First-principles data

revPBE gives HfVN₂ (space group Imm2, no. 44) (constrained to the NbVN₂ lattice) a density of states within about 0.2 eV of the Fermi energy of 0.440 states/eV per atom, an avg. Fermi velocity vF of 2.174 10⁵ m/s, a spin polarisation in the vicinity of the Fermi level of -21.83 % and a maximum site-projected spin moment of 0.494 μ_B. PBEsol predicts that Sc2RuBiO6 (space group R3) (-1.5% biaxial strain in the (0001) plane) (remark: doubtful: the smearing may have much effect on the result) has a net magnetic moment μ of 0.1 μB/atom. In experiments on SnO2 (P42/mnm), the formation enthalpy is -2.006 eV/atom (rutile). PBE+D3(BJ) gives rutile SnO2 (space group P42/mnm) (remark: doubtful: it includes the strain energy of another functional's geometry) a ΔEf of -1.8 eV per atom. MACE-MPA-0 (machine-learned potential) gives BaSn3O6 (space group R3m) a mean atomic volume of 15 Å³/atom.